Calculated properties

formula & symmetry & method & electron band mass [m₀] \\
\hline
K$_{2}$CrP$_{2}$S$_{7}$ & #12 & r²SCAN+rVV10 & 9.80 \\
C$_{10}$H$_{16}$N$_{2}$O$_{4}$ & #14 & r²SCAN+rVV10 & 2.20 \\
EuCu$_{3}$Fe$_{4}$O$_{12}$ & #204 & r²SCAN+U & 16.00 \\
BaZnGaF7 & P21/c & DFT (r2SCAN) & 0.53 \\
Ba$_{5}$Bi$_{4}$ & #64 & r²SCAN+rVV10 & 1.30 \\
antiperovskite Mg3AsN & Pm-3m & DFT (r2SCAN) & 0.33 \\
Rb$_{5}$ErHfMo$_{6}$O$_{24}$ & #167 & DFT (r2SCAN) & 4.10 \\
Rb$_{2}$AgTaS$_{4}$ & #70 & r²SCAN+rVV10 & 2.70 \\